First-principles data

With r²SCAN, we obtain for LiDyO2 (Pnma) (remark: 4f moments left out) a magnetization M of 0.00 μB per atom.

With r²SCAN, we obtain for Cd₃₁NiSe₃₂ (P1̄, no. 2) a magnetization M of 0.00 μB per atom.

Calculations on Ba₃NbAs₃O (Pnma, no. 62) with HSE06 yield a magnetization M of 0.00 μB per atom.

Calculations on La₈YSc₇O₂₄ (P1̄, no. 2) with HSE06 yield a magnetization M of 0.00 μB per atom.

Calculations on KPrMo₂O₈ (C2/c, no. 15) with HSEsol (remark: 4f moments left out) yield a magnetization M of 0.00 μB per atom.

Calculations on CaBeO₂ (P3₁21, no. 152) with HSE06 yield a magnetization M of 0.00 μB per atom.

With r²SCAN, we obtain for He2Ba2CuScO4 (P4/mmm) a magnetization M of 0.00 μB per atom.

With r2SCAN+rVV10, we obtain for K₂SnP₂ (Ibam, no. 72) a magnetization M of 0.00 μB per atom.

Calculations on NbO(AsO₄) (P4/n, no. 85) with r2SCAN+rVV10 yield a magnetization M of 0.00 μB per atom.

Calculations on CdNiFe₄O₈ (R3m, no. 160) with r2SCAN+U yield a magnetization M of 0.86 μB per atom.

Calculations on rock-salt indium(II) selenide with r2SCAN+rVV10 yield a magnetization M of 0.00 μB per atom.

With r2SCAN+U, we obtain for Ti3VO8 (C222) (remark: the magnetic order is undecided) a magnetization M of 0.08 μB per atom.